First-principles data

- substitutional defect Y_S in an unsupported 2H-MoS2 sheet one monolayer thick: rev-vdW-DF2 (remark: not checked against measurements) formation energy when neutral (from hcp Y and α-S) 1.36 eV
- Zr on W's site beside an adatom of H in free-standing monolayer 2H-WSe2: rev-vdW-DF2 (remark: the same atoms are lower as another defect; not checked against measurements) formation energy when neutral (from hcp Zr, H2 gas and bcc W) -0.50 eV
- substitutional defect Mg_W in an unsupported 2H-WS2 sheet one monolayer thick: HSE06 (remark: a lower bound, as the guest's own compounds aren't counted; not checked against measurements) E_form (neutral, W-rich, hcp Mg reservoir) 3.74 eV, E_form (neutral, S-rich, hcp Mg reservoir) 1.00 eV
- Al on S's site in free-standing monolayer 1T-SnS2: r2SCAN+rVV10 (remark: the same atoms are lower as another defect; not checked against measurements) formation energy when neutral (from fcc Al and α-S) 3.43 eV
- N2 substituting for Se in freestanding monolayer 2H-MoSe2: HSE06 (remark: the same atoms are lower as another defect; not checked against measurements) ΔHf(q = 0) vs N2 gas and solid Se 3.51 eV
- single-layer h-BN (no substrate) with Si_B next to V_N: HSE06 (remark: not checked against measurements) formation energy when neutral (from diamond-structure Si, α-B and N2 gas) 7.44 eV
- substitutional Ta on the Mo site with an adjacent H adatom in freestanding single-layer 2H-MoTe2: rev-vdW-DF2 (remark: the same atoms are lower as another defect; a lower bound, as the guest's own compounds aren't counted; not checked against measurements) E_form (neutral, Mo-rich, Ta ref. bcc Ta, H ref. H2 gas) 0.41 eV, E_form (neutral, Te-rich, Ta ref. bcc Ta, H ref. H2 gas) -0.12 eV